DFT results

crystal & symmetry & case & functional & result \\
\hline
WZrN & P4/nmm & - & GGA-PBEsol & heat of formation -0.3 eV per atom \\
B3N2As & I-4m2 & -3% [100] uniaxial strain, lateral dimensions fixed & GFN1-xTB (tight binding) & strain energy per atom 14.91 meV/atom; uniaxial stress (tension positive) -20.00 GPa \\